Simulation summary

Calculations on Ti(CH3)Cl3 adsorbed on the CH3CH(CH2)CH3-precovered Al-terminated Al3Ti(110) surface (3.6 CH3CH(CH2)CH3/nm²) (1.4 nm² cell) with RPBE//rev-vdW-DF2 (remark: the same calculation in rev-vdW-DF2 missed its lab check on clean surfaces) yield an adsorption energy E_ads (negative = bound) of 0.31 eV.

With r2SCAN, we obtain for an O atom (bonded to 4 In; 3.04 Å from the defect) at an O vacancy (charge 0; the missing O was bonded to 3 In; nearest metals In at 1.6 Å, In at 1.9 Å, In at 2.1 Å, In at 3.6 Å and In at 3.6 Å) in amorphous ternary oxide containing indium and zinc in a mole ratio of 5 to 1 (remark: not checked against measurements; a learned potential made the glass; with the core hole its sign may differ) a ΔE_B(O 1s, initial state) with respect to the pristine-film O average of 0.19 eV and an initial-state O 1s core-level shift (CLS) from the same atom's binding energy in the pristine structure of 0.05 eV.